compound & space group & method & remark & formation energy from the elements [eV/atom] \\
\hline
tetragonal ordered MgSe0.5Te0.5 & I-42d & BEEF-vdW & - & -1.08 \\
tetragonal Y4AuZn & P4/mmm & SCAN+rVV10 & - & -0.51 \\
AcCuTeO6 & P312 & MACE-MPA-0 (machine-learned potential) & - & -1.79 \\
K2Li2TeSe & Pmc21 & DFT (r2SCAN) & - & -1.29 \\
BaCdSn2Se4 & C2/m & DFT (r2SCAN) & - & -0.94 \\
trigonal NaPtO6I & P312 & DFT (LDA) & - & -1.10 \\
InGa3As2Sb2 & R3m & hybrid DFT (HSE06) & - & -0.27 \\
Zn2LaS3 & P-3m1 & hybrid DFT (HSE06) & - & -1.10 \\
orthorhombic Y3SbS2 & Immm & MACE-MPA-0 (machine-learned potential) & - & -1.67 \\
tetragonal ordered Zr2Al0.5Ga0.5 & I422 & hybrid DFT (HSE06) & doubtful: it includes the strain energy of another functional's geometry & -0.45 \\
orthorhombic HgZn2SeTe2 & Imm2 & rSCAN & doubtful: it includes the strain energy of another functional's geometry & -0.49 \\
orthorhombic Cs3NbO2S2 & Imm2 & DFT (r2SCAN) & - & -1.94 \\
cubic Sc6Ga2N & Fm-3m & SCAN+rVV10 & - & -0.87 \\
NaSbW2O8 & I-4 & DFT-PBEsol & - & -1.98 \\
orthorhombic SrMgZn2 & Amm2 & DFT (r2SCAN) & - & -0.13 \\
monoclinic SrGaTaSe5 & C2/c & hybrid DFT (HSE06) & doubtful: it includes the strain energy of another functional's geometry & -1.04 \\
tetragonal PtNi2Si & I4/mcm & hybrid DFT (HSE06) & doubtful: it includes the strain energy of another functional's geometry & -0.53 \\
tetragonal BaMgCu & P4/nmm & DFT (LDA) & doubtful: it includes the strain energy of another functional's geometry & 0.01 \\
tetragonal ScIrZn2 & I4/mmm & hybrid DFT (HSE06) & doubtful: it includes the strain energy of another functional's geometry & -0.62 \\
rhombohedral RbBa2O6At & R-3 & DFT (r2SCAN) & - & -1.79 \\
ScKSe2 & R3m & DFT-PBEsol & - & -1.51 \\
tetragonal Ba3Tl2O5Se & P4/mmm & DFT (r2SCAN) & - & -1.85 \\
rhombohedral Ba2AuAs & R3m & hybrid DFT (HSE06) & doubtful: it includes the strain energy of another functional's geometry & -1.00 \\
tetragonal TaIr4Al5 & P4/mmm & DFT-PBEsol & - & -0.79 \\